Computed values

Ca₂Zn₃Ga₄Sn (#115) was studied in r2SCAN, where its elastic shear modulus equals 36.8 GPa, its Young's modulus equals 91.9 GPa, its Poisson's coefficient ν equals 0.25, its volumetric mass density equals 5.60 g/cm^3, its B equals 60.9 GPa and its universal elastic anisotropy index equals 0.15. Experimentally, K2SnSe3 (P-1) has a density of 3.53 g/cm³ (triclinic, single crystal, calculated from X-ray cell). K2SnSe3 (P-1) was studied in r²SCAN+rVV10, where its elastic shear modulus equals 8.1 GPa, its Young's modulus equals 21.0 GPa, its Poisson's coefficient ν equals 0.30, its volumetric mass density equals 3.69 g/cm^3, its B equals 16.6 GPa and its universal elastic anisotropy index equals 1.6. Within r2SCAN, Mg₂AgSn (#123) is found to have an elastic shear modulus of 12.3 GPa, a Young's modulus of 34.4 GPa, a Poisson's coefficient ν of 0.40, a volumetric mass density of 5.48 g/cm^3, a B of 55.8 GPa and a universal elastic anisotropy index of 0.99. Within r²SCAN+rVV10, InSbSe (#6) is found to have an elastic shear modulus of 10.8 GPa, a Young's modulus of 27.9 GPa, a Poisson's coefficient ν of 0.29, a volumetric mass density of 5.23 g/cm^3, a B of 19.8 GPa and a universal elastic anisotropy index of 2.6. Zr₄C₃P (#194) was studied in r2SCAN, where its elastic shear modulus equals 145 GPa, its Young's modulus equals 352 GPa, its Poisson's coefficient ν equals 0.21, its volumetric mass density equals 6.22 g/cm^3, its B equals 203 GPa and its universal elastic anisotropy index equals 0.04. Within r2SCAN, CsCa(CO₃)F (#189) is found to have an elastic shear modulus of 28.0 GPa, a Young's modulus of 71.6 GPa, a Poisson's coefficient ν of 0.28, a volumetric mass density of 3.70 g/cm^3, a B of 54.3 GPa and a universal elastic anisotropy index of 0.15. Mn₃SiC (#63) was studied in r2SCAN, where its elastic shear modulus equals 91.2 GPa, its Young's modulus equals 235 GPa, its Poisson's coefficient ν equals 0.29, its volumetric mass density equals 6.24 g/cm^3, its B equals 186 GPa and its universal elastic anisotropy index equals 1.0. AuAlTe₂ (#9) was studied in r²SCAN+rVV10, where its elastic shear modulus equals 12.1 GPa, its Young's modulus equals 30.2 GPa, its Poisson's coefficient ν equals 0.24, its volumetric mass density equals 6.64 g/cm^3, its B equals 15.2 GPa and its universal elastic anisotropy index equals 2.4. HfZr₃N (#31) was studied in r2SCAN, where its elastic shear modulus equals 64.2 GPa, its Young's modulus equals 165 GPa, its Poisson's coefficient ν equals 0.28, its volumetric mass density equals 8.06 g/cm^3, its B equals 125 GPa and its universal elastic anisotropy index equals 0.34. NbFe₆Ge₆ (#191) was studied in r2SCAN, where its elastic shear modulus equals 91.5 GPa, its Young's modulus equals 228 GPa, its Poisson's coefficient ν equals 0.24, its volumetric mass density equals 8.11 g/cm^3, its B equals 148 GPa and its universal elastic anisotropy index equals 0.16. La₂Ni₃RuGa₄ (#115) was studied in r2SCAN, where its elastic shear modulus equals 38.7 GPa, its Young's modulus equals 104 GPa, its Poisson's coefficient ν equals 0.34, its volumetric mass density equals 7.85 g/cm^3, its B equals 112 GPa and its universal elastic anisotropy index equals 0.11. Ca₂ScMoO₆ (#14) was studied in r²SCAN+U, where its elastic shear modulus equals 86.4 GPa, its Young's modulus equals 221 GPa, its Poisson's coefficient ν equals 0.28, its volumetric mass density equals 4.37 g/cm^3, its B equals 164 GPa and its universal elastic anisotropy index equals 0.11.